In2AuSb3 in Imm2, orthorhombic, (010) surface plane, 14.0 Å thin film | DFT-PBEsol | work function Φ 4.66 eV
Si2CGe in Pmm2, orthorhombic, boron-for-silicon substitution (B(Si)) (next to 2 Ge and 2 Si), 1/16 substitution | DFT-r2SCAN | D(E) averaged from about 0.4 eV below to about 0.4 eV above EF 0.107 states/eV per atom
IrCuAl2 in P6_3mc, hexagonal, gold-for-iridium substitution (Au(Ir)), 1/8 substitution | DFT-PBEsol | substitution energy E_sub 0.56 eV
InGa4As5 in I-4, tetragonal, (100) surface plane, 9.1 Å thin film | DFT-PBEsol | avg. NN distance rNN 2.518 Å | film thickness (nucleus to nucleus) 8.081 Å | shortest interatomic distance 2.441 Å
anti-CdI2-type silver subfluoride | r2SCAN+D3(BJ) | D(E) averaged from about 0.2 eV below to about 0.2 eV above EF 0.110 states/eV per atom
V3Al in Pm-3n, cubic, cadmium-for-aluminum substitution (Cd(Al)), 1/8 substitution | SevenNet-l3i5 (machine-learned potential) | substitution energy E_sub 1.47 eV
SnGe in P63/mmc, (10-10) surface, 17.8 Å film | DFT-r2SCAN (remark: doubtful) | D(E) averaged from about 0.2 eV below to about 0.2 eV above EF 0.427 states/eV per atom
BaPb2Ti3O9 in P3m1, trigonal | DFT-PBE | ΔEf -2.58 eV per atom